Calculated properties

an As vacancy near the interface of Al2O3 on In0.5Ga0.5As(110), 5.0 Å into the In0.5Ga0.5As from interface 1, the upper (110) face of In0.5Ga0.5As against Al2O3, at a site bonded to 2 Ga + 2 In by TASK (remark: one site in one model; includes a wider rearrangement of the stack; the same calculation in HSE06 missed its lab check) → transition level above valence band of In0.5Ga0.5As (+1/-1) 0.24 eV